First-principles data

Ni4 Sn2 Y1 Zn1(11-20) [R-3m], 10.5 Å film by r2SCAN+rVV10 -> average DOS within approximately ±0.2 eV of the Fermi level 0.592 states/eV per atom
Ag3 Te1(10-11) [P6_3/mmc], 10.6 Å film by r2SCAN+SOC -> average DOS within approximately ±0.2 eV of the Fermi level 0.163 states/eV per atom
L12 FePd3 by DFT-HSE06 -> average DOS within approximately ±0.2 eV of the Fermi level 0.336 states/eV per atom, electron spin polarization in an energy window around EF -41.24 %, maximum local spin moment 3.841 μ_B [measured: ordered moment 2.86 μB (Cu3Au type, for Fe)]
Ni4 Ti1(110) [I4/m], 4.0 Å film by MS1 (remark: doubtful: the average over energy may be far from the value at the Fermi level itself, and can even change the other way) -> average DOS within approximately ±0.2 eV of the Fermi level 1.449 states/eV per atom
Re1 Te2(001) [Pa-3], 6.5 Å film by DFT-r2SCAN -> average DOS within approximately ±0.2 eV of the Fermi level 0.554 states/eV per atom
Cu2 P1, (111) slab, about 12 Å thick, with Au for the outermost Cu by DFT-r2SCAN -> average DOS within approximately ±0.2 eV of the Fermi level 0.438 states/eV per atom
B2 Ti2 W1(100) [P4/mbm], 6.0 Å film by DFT-PBEsol -> average DOS within approximately ±0.2 eV of the Fermi level 0.704 states/eV per atom
Fe2Pd5 [C2/c], (001) surface, 3.5 Å film by DFT-PBEsol -> average DOS within approximately ±0.2 eV of the Fermi level 0.915 states/eV per atom, electron spin polarization in an energy window around EF -52.01 %
Fe1 Ga1 Rh1 Ru1 [F-43m] by DFT-HSE06 -> average DOS within approximately ±0.2 eV of the Fermi level 0.253 states/eV per atom, electron spin polarization in an energy window around EF 40.85 %, maximum local spin moment 3.576 μ_B
Al4 Co1 Ir2(0001) [R-3m], 6.6 Å film by optB86b-vdW -> average DOS within approximately ±0.2 eV of the Fermi level 0.530 states/eV per atom
NiPt [P3m1], (11-20) surface, 8.0 Å film by DFT-HSE06 -> average DOS within approximately ±0.2 eV of the Fermi level 0.337 states/eV per atom, electron spin polarization in an energy window around EF -38.10 %, maximum local spin moment 1.440 μ_B
Mo1 Si1 Ti1(10-10) [P-62m], 11.9 Å film by HSE12s -> average DOS within approximately ±0.2 eV of the Fermi level 0.522 states/eV per atom
Ge1 Mg2 Pt1 Sr1(100) [I4mm], 8.8 Å film by optB86b-vdW -> average DOS within approximately ±0.2 eV of the Fermi level 0.548 states/eV per atom
As2 S1 Sc3 [Immm] by DFT-r2SCAN -> average DOS within approximately ±0.2 eV of the Fermi level 0.293 states/eV per atom
Ag2 Al4 Cu3 Ti1(010) [Cm], 8.3 Å film by DFT-PBEsol -> average DOS within approximately ±0.2 eV of the Fermi level 0.495 states/eV per atom
Mg1 Sn1 Zr1(100) [P4/nmm], 10.2 Å film by r2SCAN+rVV10 -> average DOS within approximately ±0.2 eV of the Fermi level 0.624 states/eV per atom